Computed values

r2SCAN gives a dilute P impurity in PtSc3Si3 (Pnma) (remark: it replaces Si; with a chemical potential of -1.2 eV for the replaced atom) an enthalpy of solution from the pure element of -1.93 eV.